First-principles data

[r2SCAN and r2SCAN+rVV10] BaY₂Se₄ [Pnma]: total (electronic + ionic) dielectric constant = 14
[DFT-r2SCAN] SrZn₂P₂ [P3̄m1]: total (electronic + ionic) dielectric constant = 17